First-principles data

- BaRuCuGe2 (No. 119): PBEsol compression modulus 66 GPa